tetragonal LaRu4P4 (lanthanum ruthenium phosphide) in P4/mmm
functional: r2SCAN meta-GGA
unscreened free-carrier plasma energy ħω_p: 2.88 eV
lowest bare plasma energy over all polarisations: 2.49 eV
lowest plasmon excitation energy: 17.49 eV
solar energy absorption of an opaque layer: 50 %
visible light transmission (VLT) through a 10 nm film: 26 %
width of the hyperbolic region: 0.00 eV